Computed values

Within r2SCAN+U+rVV10, Cs2NaMoCl6 in R3 (remark: the magnetic order is undecided) is found to have a maximum local moment m_max of 2.15 μ_B, a magnetization of 0.04 T and an energy change from FM to the most stable non-FM ordering of -40 meV per magnetic atom. Within r2SCAN+U, orthorhombic LiV2O4 in Imma, orthorhombic is found to have a total magnetic moment per atom of 0.00 μ_B/atom. Within r2SCAN+U, triclinic Fe2(SO4)2(OH)·H2O in P1, triclinic is found to have a crystal density of 3.18 g cm⁻³ and a decomposition energy (negative if stable) of 12 meV atom⁻¹. Within GGA-PBE, orthorhombic BaYb2Au2Sb2 in Immm, orthorhombic (non-spin-polarized) is found to have an atomic volume of 28.8 Å³ per atom. trigonal Ti4Al2CN in P-3m1, trigonal was studied in r²SCAN, where its total magnetic moment per atom equals 0.00 μ_B/atom. tetragonal Cd4Ga3Al5S16 in I-4, tetragonal was studied in r2SCANh, where its total magnetic moment per atom equals 0.00 μ_B/atom. orthorhombic MnV4O5 in Immm, orthorhombic was studied in r2SCAN+U, where its theoretical min. direct gap equals 1.85 eV. hexagonal CaPt2Pb in P6_3/mmc, hexagonal was studied in r2SCAN+rVV10, where its total magnetic moment per atom equals 0.00 μ_B/atom. Within r2SCAN+rVV10, triclinic RuI2F4 in P-1, triclinic is found to have an atomic volume of 19.6 Å³ per atom. tetragonal Cs6V2Cl5F7 in P4/mmm, tetragonal was studied in r2SCAN+U, where its crystal density equals 4.02 g cm⁻³ and its decomposition energy (negative if stable) equals 19 meV atom⁻¹. orthorhombic UTa5Si3 in Fmmm, orthorhombic was studied in GGA-PBE, where its crystal density equals 13.27 g cm⁻³, its decomposition energy (negative if stable) equals 119 meV atom⁻¹, its energy of cohesion equals 7.16 eV/atom and its Fermi-level density of states equals 1.00 per eV per atom. Within r²SCAN, cubic germanium nitride in I-43d, cubic is found to have an atomic volume of 11.3 Å³ per atom.